DFT results

| crystal | symmetry | system | theory | density of states within about 0.4 eV of the Fermi level [states/eV per atom] |
|---|---|---|---|---|
| Ru3IrCu2Al6 | #123 | neutral Al vacancy defect (Vac_{Al}) (next to 6 Al, 4 Cu and 4 Ir), supercell size: 48 atoms | BEEF-vdW | 0.480 |
| Pt3SeS3Te2 | #156 | neutral interstitial S (S_{i}), supercell size: 36 atoms | SG4 | 0.330 |